Task: estimate the r²SCAN result for an O atom (bonded to 2 In and 2 Zn; 3.29 Å from the defect) at an O vacancy (charge 0; the missing O was bonded to 3 In; nearest metals In at 1.5 Å, In at 1.9 Å, In at 2.9 Å, In at 3.5 Å and In at 3.7 Å) in amorphous oxide with a metal composition of In:Ga:Zn = 4:1:1 (remark: not checked against measurements; a learned potential made the glass; the structure isn't a minimum in HSE06; with the core hole its sign may differ).
Answer: initial-state O 1s core-level shift (CLS) from the mean O binding energy in the defect-free film 0.00 eV and initial-state O 1s core-level binding energy shift relative to the same atom in the defect-free structure -0.16 eV

Q: What does r²SCAN give for an O atom (bonded to 3 Ga; to 3 Ga and 1 Zn without the defect; 3.07 Å from the defect) at an O vacancy (charge +2; the missing O was bonded to 1 In and 2 Ga; nearest metals Ga at 2.4 Å, In at 2.5 Å, Ga at 2.9 Å, Ga at 2.9 Å and Ga at 3.3 Å) in amorphous oxide with a metal composition of In:Ga:Zn = 1:4:1 (remark: not checked against measurements; a learned potential made the glass; without the cell's charged background, about 0.2 eV higher per unit of positive charge; with the core hole its sign may differ)?
A: The initial-state O 1s core-level shift (CLS) from the mean O binding energy in the defect-free film is 0.44 eV and the initial-state O 1s core-level binding energy shift relative to the same atom in the defect-free structure is 0.03 eV.

Task: estimate the r²SCAN result for an O atom (bonded to 4 In; 3.21 Å from the defect) at an O vacancy (charge +2; the missing O was bonded to 4 In; nearest metals In at 2.4 Å, In at 2.5 Å, In at 2.6 Å, In at 3.1 Å and In at 3.2 Å) in a-In-Ga-O (cation ratio In:Ga = 3:1) (remark: not checked against measurements; a learned potential made the glass; includes a lasting rearrangement of the glass; without the cell's charged background, about 0.2 eV higher per unit of positive charge; with the core hole its sign may differ).
Answer: initial-state O 1s core-level shift (CLS) from the mean O binding energy in the defect-free film 0.54 eV and initial-state O 1s core-level binding energy shift relative to the same atom in the defect-free structure 0.13 eV

Q: What does r²SCAN give for an O atom (bonded to 4 In; 2.39 Å from the defect) at an O vacancy (charge +2; the missing O was bonded to 4 In; nearest metals In at 2.1 Å, In at 2.4 Å, In at 2.6 Å, In at 2.6 Å and Zn at 3.4 Å) in amorphous In-Ga-Zn oxide (In:Ga:Zn = 10:1:1) (remark: not checked against measurements; a learned potential made the glass; without the cell's charged background, about 0.2 eV higher per unit of positive charge; with the core hole its sign may differ)?
A: The initial-state O 1s core-level shift (CLS) from the mean O binding energy in the defect-free film is 0.59 eV and the initial-state O 1s core-level binding energy shift relative to the same atom in the defect-free structure is 0.42 eV.

Task: estimate the r²SCAN result for an O atom (bonded to 1 In, 1 Ga and 1 Zn; 3.27 Å from the defect) at an O vacancy (charge +2; the missing O was bonded to 2 Ga and 1 Zn; nearest metals Zn at 2.1 Å, Ga at 2.3 Å, Ga at 2.8 Å, Zn at 3.1 Å and In at 3.1 Å) in amorphous oxide with a metal composition of In:Ga:Zn = 2:1:2 (remark: not checked against measurements; a learned potential made the glass; without the cell's charged background, about 0.2 eV higher per unit of positive charge; with the core hole its sign may differ).
Answer: initial-state O 1s core-level shift (CLS) from the mean O binding energy in the defect-free film -0.12 eV and initial-state O 1s core-level binding energy shift relative to the same atom in the defect-free structure 0.06 eV

Task: estimate the r²SCAN result for an O atom (bonded to 1 In and 3 Zn; to 2 In and 2 Zn without the defect; 2.40 Å from the defect) at an O vacancy holding one H (charge +1; as H on metal; the missing O was bonded to 1 In and 3 Zn; nearest metals In at 1.9 Å, Zn at 2.0 Å, Zn at 2.0 Å, Zn at 2.3 Å and Zn at 3.4 Å) in a-In-Zn-O (cation ratio In:Zn = 1:3) (remark: not checked against measurements; a learned potential made the glass; includes a lasting rearrangement of the glass; without the cell's charged background, about 0.2 eV higher per unit of positive charge; with the core hole its sign may differ).
Answer: initial-state O 1s core-level shift (CLS) from the mean O binding energy in the defect-free film 0.39 eV and initial-state O 1s core-level binding energy shift relative to the same atom in the defect-free structure 0.16 eV

Q: What does r²SCAN give for an O atom (bonded to 1 In and 3 Zn; 2.62 Å from the defect) at an O vacancy holding two H (charge 0; as two H on metals; the missing O was bonded to 2 In and 1 Ga; nearest metals Ga at 1.8 Å, In at 2.1 Å, Zn at 3.0 Å, In at 3.2 Å and Zn at 3.4 Å) in amorphous oxide with a metal composition of In:Ga:Zn = 5:1:6 (remark: not checked against measurements; a learned potential made the glass; includes a lasting rearrangement of the glass; with the core hole its sign may differ)?
A: The initial-state O 1s core-level shift (CLS) from the mean O binding energy in the defect-free film is -0.15 eV and the initial-state O 1s core-level binding energy shift relative to the same atom in the defect-free structure is -0.40 eV.

Task: estimate the r²SCAN result for an O atom (bonded to 2 In, 1 Ga and 1 Zn; 2.91 Å from the defect) at an O vacancy holding one H (charge -1; as H on metal; the missing O was bonded to 1 In, 1 Ga and 1 Zn; nearest metals Zn at 1.5 Å, Ga at 1.6 Å, In at 2.4 Å, Ga at 3.1 Å and Zn at 3.3 Å) in amorphous oxide with a metal composition of In:Ga:Zn = 1:3:2 (remark: not checked against measurements; a learned potential made the glass; the structure isn't a minimum in HSE06; metals trap two of the electrons, and in HSE06 such forms are almost never as stable as charge +1; without the cell's charged background, about 0.2 eV higher per unit of positive charge; with the core hole its sign may differ).
Answer: initial-state O 1s core-level shift (CLS) from the mean O binding energy in the defect-free film 0.23 eV and initial-state O 1s core-level binding energy shift relative to the same atom in the defect-free structure 0.10 eV

Q: What does r²SCAN give for an O atom (bonded to 3 In and 1 Zn; 2.97 Å from the defect) at an O vacancy holding one H (charge -1; as H on metal; the missing O was bonded to 2 In and 2 Zn; nearest metals Ga at 1.6 Å, In at 1.6 Å, Zn at 2.1 Å, Ga at 3.2 Å and Zn at 3.4 Å) in amorphous oxide with a metal composition of In:Ga:Zn = 3:1:1 (remark: not checked against measurements; a learned potential made the glass; it may ionize in a larger cell; metals trap two of the electrons, and in HSE06 such forms are almost never as stable as charge +1; without the cell's charged background, about 0.2 eV higher per unit of positive charge; with the core hole its sign may differ)?
A: The initial-state O 1s core-level shift (CLS) from the mean O binding energy in the defect-free film is -0.15 eV and the initial-state O 1s core-level binding energy shift relative to the same atom in the defect-free structure is -0.27 eV.

Q: What does r²SCAN give for an O atom (bonded to 3 In and 1 Ga; 3.26 Å from the defect) at interstitial H (charge -1; as a hydroxyl; nearest metals Zn at 2.3 Å, In at 2.6 Å, In at 2.7 Å, In at 3.0 Å and In at 3.0 Å) in amorphous oxide with a metal composition of In:Ga:Zn = 2:1:1 (remark: not checked against measurements; a learned potential made the glass; it may ionize in a larger cell; metals trap two of the electrons, and in HSE06 such forms are almost never as stable as charge +1; without the cell's charged background, about 0.2 eV higher per unit of positive charge; with the core hole its sign may differ)?
A: The initial-state O 1s core-level shift (CLS) from the mean O binding energy in the defect-free film is -0.46 eV and the initial-state O 1s core-level binding energy shift relative to the same atom in the defect-free structure is 0.13 eV.

Task: estimate the r²SCAN result for an O atom (bonded to 1 In, 1 Ga and 2 Zn; 3.09 Å from the defect) at an O vacancy (charge 0; the missing O was bonded to 1 In and 3 Zn; nearest metals Zn at 1.5 Å, Zn at 1.7 Å, In at 1.9 Å, Zn at 2.5 Å and Zn at 3.6 Å) in amorphous oxide with a metal composition of In:Ga:Zn = 1:1:4 (remark: not checked against measurements; a learned potential made the glass; with the core hole its sign may differ).
Answer: initial-state O 1s core-level shift (CLS) from the mean O binding energy in the defect-free film -0.05 eV and initial-state O 1s core-level binding energy shift relative to the same atom in the defect-free structure 0.01 eV

Task: estimate the r²SCAN result for an O atom (bonded to 2 In and 2 Ga; 2.85 Å from the defect) at interstitial H (charge -1; as H on metal; nearest metals Zn at 1.6 Å, Zn at 2.0 Å, Ga at 2.5 Å, In at 3.2 Å and In at 3.2 Å) in amorphous In-Ga-Zn oxide (In:Ga:Zn = 4:2:3) (remark: not checked against measurements; a learned potential made the glass; usually not the lowest form at this charge; without the cell's charged background, about 0.2 eV higher per unit of positive charge; with the core hole its sign may differ).
Answer: initial-state O 1s core-level shift (CLS) from the mean O binding energy in the defect-free film 0.37 eV and initial-state O 1s core-level binding energy shift relative to the same atom in the defect-free structure 0.00 eV

Task: estimate the r²SCAN result for an O atom (bonded to 1 Ga and 2 Zn; 3.03 Å from the defect) at an O vacancy holding one H (charge -1; as H on metal; the missing O was bonded to 2 In and 1 Ga; nearest metals Ga at 1.5 Å, In at 1.8 Å, In at 2.3 Å, Zn at 3.1 Å and Zn at 3.2 Å) in amorphous InGaZnO4 (cooled at 3 K/ps) (remark: not checked against measurements; a learned potential made the glass; it may ionize in a larger cell; metals trap two of the electrons, and in HSE06 such forms are almost never as stable as charge +1; without the cell's charged background, about 0.2 eV higher per unit of positive charge; with the core hole its sign may differ).
Answer: initial-state O 1s core-level shift (CLS) from the mean O binding energy in the defect-free film -0.55 eV and initial-state O 1s core-level binding energy shift relative to the same atom in the defect-free structure -0.11 eV

Task: estimate the r²SCAN result for an O atom (neighbours Zn at 1.91 Å (which has 4 O), Zn at 2.00 Å (4 O), Zn at 2.03 Å (5 O), In at 2.12 Å (5 O)) in amorphous oxide with a metal composition of In:Ga:Zn = 5:1:3 (sample 1, generated by quenching, no defect introduced) (remark: not checked against measurements; a learned potential made the glass).
Answer: initial-state O 1s core-level shift (CLS) from the mean O binding energy in the defect-free film -0.02 eV

Task: estimate the r²SCAN result for an O atom (bonded to 4 In; to 5 In without the defect; 2.76 Å from the defect) at an O vacancy holding two H (charge +2; as one H on metal and a hydroxyl; the missing O was bonded to 4 In; nearest metals In at 2.1 Å, In at 2.2 Å, In at 2.3 Å, In at 2.6 Å and In at 3.6 Å) in amorphous In-Ga oxide (In:Ga = 2:1) (remark: not checked against measurements; a learned potential made the glass; without the cell's charged background, about 0.2 eV higher per unit of positive charge; with the core hole its sign may differ).
Answer: initial-state O 1s core-level shift (CLS) from the mean O binding energy in the defect-free film 0.07 eV and initial-state O 1s core-level binding energy shift relative to the same atom in the defect-free structure 0.08 eV

Q: What does r²SCAN give for an O atom (bonded to 4 Zn; 3.04 Å from the defect) at interstitial H (charge +1; as a hydroxyl; nearest metals Zn at 2.5 Å, In at 2.5 Å, Zn at 2.8 Å, In at 2.8 Å and Zn at 2.8 Å) in amorphous oxide with a metal composition of In:Ga:Zn = 1:3:6 (remark: not checked against measurements; a learned potential made the glass; without the cell's charged background, about 0.2 eV higher per unit of positive charge; with the core hole its sign may differ)?
A: The initial-state O 1s core-level shift (CLS) from the mean O binding energy in the defect-free film is 0.33 eV and the initial-state O 1s core-level binding energy shift relative to the same atom in the defect-free structure is 0.31 eV.

Q: What does r²SCAN give for an O atom (bonded to 4 Zn; to 3 Zn without the defect; 3.29 Å from the defect) at an O vacancy holding one H (charge -1; as H on metal; the missing O was bonded to 4 Zn; nearest metals Zn at 1.6 Å, Zn at 1.8 Å, Zn at 1.9 Å, Zn at 2.1 Å and Zn at 2.9 Å) in a-Ga-Zn-O (cation ratio Ga:Zn = 1:2) (remark: not checked against measurements; a learned potential made the glass; it may ionize in a larger cell; metals trap two of the electrons, and in HSE06 such forms are almost never as stable as charge +1; without the cell's charged background, about 0.2 eV higher per unit of positive charge; with the core hole its sign may differ)?
A: The initial-state O 1s core-level shift (CLS) from the mean O binding energy in the defect-free film is -0.28 eV and the initial-state O 1s core-level binding energy shift relative to the same atom in the defect-free structure is 0.50 eV.

Q: What does r²SCAN give for an O atom (bonded to 1 Ga and 2 Zn; 3.46 Å from the defect) at interstitial H (charge +1; as a hydroxyl; nearest metals Zn at 2.3 Å, Ga at 2.4 Å, Ga at 2.7 Å, Zn at 2.9 Å and Zn at 3.1 Å) in amorphous In-Ga-Zn oxide (In:Ga:Zn = 1:1:2) (remark: not checked against measurements; a learned potential made the glass; includes a lasting rearrangement of the glass; without the cell's charged background, about 0.2 eV higher per unit of positive charge; with the core hole its sign may differ)?
A: The initial-state O 1s core-level shift (CLS) from the mean O binding energy in the defect-free film is 0.06 eV and the initial-state O 1s core-level binding energy shift relative to the same atom in the defect-free structure is 0.25 eV.

Q: What does r²SCAN give for an O atom (neighbours Ga at 1.87 Å (which has 4 O), Ga at 1.90 Å (5 O), Zn at 1.96 Å (4 O)) in a-Ga-Zn-O (cation ratio Ga:Zn = 1:1) (sample 2, generated by quenching, no defect introduced) (remark: not checked against measurements; a learned potential made the glass)?
A: The initial-state O 1s core-level shift (CLS) from the mean O binding energy in the defect-free film is -0.48 eV.

Q: What does r²SCAN give for an O atom (bonded to 3 In and 1 Zn; 2.83 Å from the defect) at an O vacancy (charge +2; the missing O was bonded to 2 In and 2 Zn; nearest metals Zn at 2.3 Å, In at 2.5 Å, In at 2.7 Å, Zn at 3.1 Å and Zn at 3.2 Å) in a-In-Zn-O (cation ratio In:Zn = 1:1) (remark: not checked against measurements; a learned potential made the glass; without the cell's charged background, about 0.2 eV higher per unit of positive charge; with the core hole its sign may differ)?
A: The initial-state O 1s core-level shift (CLS) from the mean O binding energy in the defect-free film is 0.45 eV and the initial-state O 1s core-level binding energy shift relative to the same atom in the defect-free structure is 0.31 eV.

Task: estimate the r²SCAN result for an O atom (bonded to 1 In and 3 Zn; 3.92 Å from the defect) at interstitial H (charge +1; as a hydroxyl; nearest metals Zn at 2.5 Å, Zn at 2.5 Å, In at 2.7 Å, In at 2.9 Å and Zn at 3.1 Å) in amorphous In-Zn oxide (In:Zn = 1:2) (remark: not checked against measurements; a learned potential made the glass; includes a lasting rearrangement of the glass; without the cell's charged background, about 0.2 eV higher per unit of positive charge; with the core hole its sign may differ).
Answer: initial-state O 1s core-level shift (CLS) from the mean O binding energy in the defect-free film 0.20 eV and initial-state O 1s core-level binding energy shift relative to the same atom in the defect-free structure 0.13 eV

Task: estimate the r²SCAN result for an O atom (neighbours Ga at 1.86 Å (which has 5 O), In at 2.08 Å (5 O), In at 2.13 Å (6 O), In at 2.48 Å (6 O); 2.78 Å from the defect) at an O vacancy holding two H (charge 0; as two H on metals; the missing O was bonded to 1 In and 2 Ga; nearest metals Ga at 1.8 Å, In at 2.1 Å, Ga at 2.9 Å, Ga at 3.0 Å and Ga at 3.3 Å) in amorphous In-Ga oxide (In:Ga = 1:1) (remark: not checked against measurements; a learned potential made the glass; includes a lasting rearrangement of the glass; with the core hole its sign may differ).
Answer: initial-state O 1s core-level shift (CLS) from the mean O binding energy in the defect-free film -0.36 eV and initial-state O 1s core-level binding energy shift relative to the same atom in the defect-free structure -0.49 eV

Task: estimate the r²SCAN result for an O atom (bonded to 1 In and 2 Ga; 3.27 Å from the defect) at an O vacancy (charge 0; the missing O was bonded to 2 Ga and 1 Zn; nearest metals Zn at 1.6 Å, Ga at 1.6 Å, Ga at 1.6 Å, Ga at 3.1 Å and Ga at 3.3 Å) in amorphous oxide with a metal composition of In:Ga:Zn = 1:2:1 (remark: not checked against measurements; a learned potential made the glass; with the core hole its sign may differ).
Answer: initial-state O 1s core-level shift (CLS) from the mean O binding energy in the defect-free film -0.15 eV and initial-state O 1s core-level binding energy shift relative to the same atom in the defect-free structure 0.02 eV

Task: estimate the r²SCAN result for an O atom (bonded to 4 In; 3.66 Å from the defect) at an O vacancy holding one H (charge +1; as H on metal; the missing O was bonded to 3 In; nearest metals In at 2.3 Å, In at 2.7 Å, In at 2.8 Å, In at 2.8 Å and In at 3.6 Å) in amorphous form of In2O3 (remark: not checked against measurements; a learned potential made the glass; without the cell's charged background, about 0.2 eV higher per unit of positive charge; with the core hole its sign may differ).
Answer: initial-state O 1s core-level shift (CLS) from the mean O binding energy in the defect-free film 0.16 eV and initial-state O 1s core-level binding energy shift relative to the same atom in the defect-free structure 0.16 eV